First-principles data

With r²SCAN with semicore states, we obtain for an O atom (bonded to 3 In and 1 Zn at 1.98 to 2.59 Å) in amorphous indium gallium zinc oxide with an atomic ratio of In:Ga:Zn = 3:1:2 (quenched sample no. 2, free of defects) (remark: such values missed their lab check; a learned potential made the glass) an oxygen-17 quadrupolar coupling C_Q of 1.69 MHz. Calculations on an O atom (bonded to 1 In and 3 Zn; 3.41 Å from the defect) at an O vacancy (charge +2; the missing O was bonded to 4 Zn; nearest metals Zn at 2.4 Å, Zn at 2.5 Å, Zn at 2.6 Å, Zn at 2.6 Å and Zn at 3.3 Å) in amorphous indium-zinc oxide (1:3 In:Zn) with DFT-r2SCAN (remark: such values missed their lab check; a learned potential made the glass; includes a lasting rearrangement of the glass) yield an oxygen-17 quadrupolar coupling C_Q of 2.80 MHz and a quadrupolar asymmetry of 0.12. Calculations on an O atom (bonded to 2 Ga and 1 Zn; 3.94 Å from the defect) at an O vacancy holding two H (charge +2; as one H on metal and a hydroxyl; the missing O was bonded to 3 In and 1 Zn; nearest metals In at 1.8 Å, Zn at 2.0 Å, In at 2.4 Å, In at 2.6 Å and Ga at 3.5 Å) in amorphous InGaZnO4 with DFT-r2SCAN (remark: such values missed their lab check; a learned potential made the glass; includes a lasting rearrangement of the glass) yield an oxygen-17 quadrupolar coupling C_Q of 5.82 MHz and a quadrupolar asymmetry of 0.45. Calculations on an O atom (bonded to 1 In and 2 Ga at 1.86 to 2.14 Å) in amorphous indium gallium zinc oxide with an atomic ratio of In:Ga:Zn = 2:2:1 (quenched sample no. 6, free of defects) with HSE06 on r²SCAN geometries (remark: such values missed their lab check; a learned potential made the glass) yield an oxygen-17 quadrupolar coupling C_Q of 3.53 MHz.